Calculated properties

GGA-PBEsol gives ZrTi3N4 in I4/mmm a resistivity ρ at 300 K of 18.1 micro-ohm cm.
r²SCAN predicts that Mo2PtNi in I4/mmm has a resistivity ρ at 300 K of 22.3 micro-ohm cm.
r²SCAN predicts that TaIr in I41/amd has a resistivity ρ at 300 K of 27.1 micro-ohm cm.
r²SCAN gives Pt3Al in P-6m2 a resistivity ρ at 300 K of 6.2 micro-ohm cm.
GGA-PBEsol predicts that Mg3CuGa3Ge2 in P-62m has a resistivity ρ at 300 K of 16.4 micro-ohm cm.
r²SCAN gives TiMo7 in Im-3m a resistivity ρ at 300 K of 5.5 micro-ohm cm.
r²SCAN predicts that Ag3Al5 in P2/m has a resistivity ρ at 300 K of 7.6 micro-ohm cm.
GGA-PBEsol gives LaPtGaN in P4/nmm a resistivity ρ at 300 K of 26.9 micro-ohm cm.